Computed values

| formula | case | functional | remark | isotropic hyperfine interaction with the ²⁹Si nucleus [MHz] | b(²⁹Si) (A∥ = a + 2b) [MHz] |
|---|---|---|---|---|---|
| Si-I | pair made of an O interstitial defect and an Au substitutional, charge 0, spin 1/2, about Cs symmetry, nucleus: Si with 1 O at 1.62 Å, 2 Si at 2.33 Å and 1 Au at 2.42 Å, 3.99 Å from the atom with the most spin | PBEsol on HSE06 geometries | the isotropic part lacks core polarization | 6.78 | 0.71 |